First-principles data

tetragonal zircon BiVO4 in I41/amd, +1.2% biaxial strain in the (001) plane by DFT-PBEsol (remark: doubtful) => electron effective mass m* 1.37 m₀